DFT (r2SCAN) gives monoclinic Ni1 Ta1 (P2_1/m) a formation energy of -0.16 eV per atom. DFT (PBEsol) predicts that hexagonal Co3 Mo2 Pt1 (P-6m2) has a net magnetic moment of 0.38 μB per atom. TPSSh predicts that Sr2AgSb (R-3m) has a volume of 31.4 Å³ per atom. DFT (PBEsol) predicts that Cu2SnS3 (Cc) (remark: without LO-TO splitting) has a highest zone-center phonon frequency of 347 cm⁻¹. DFT (r2SCAN) gives cubic N4 Nb1 Zr3 (Pm-3m) a Poisson's ratio (Hill average) of 0.265, a longitudinal speed of sound in a polycrystal of 8.027 km/s, a transverse speed of sound in a polycrystal of 4.541 km/s and an elastic Debye temperature of 661.8 K. PET-MAD-S 1.6 (machine-learned potential) predicts that tetragonal As4 Be1 Si2 Zn1 (I-4) has a shear modulus (Hill average) of 51.56 GPa, a Young's modulus (Hill average) of 125.4 GPa, an elastic constant C11 of 120.5 GPa, an elastic constant C12 of 49.80 GPa, an elastic constant C13 of 50.09 GPa and an elastic constant C33 of 121.5 GPa. DFT (PBEsol) gives rhombohedral Fe1 Lu1 O3 (R-3c) (remark: doubtful) a formation energy of -2.36 eV per atom. DFT (PBEsol) gives tetragonal Mn1 Pt4 (I4/m) (remark: not the ground state) a bulk modulus of 240 GPa.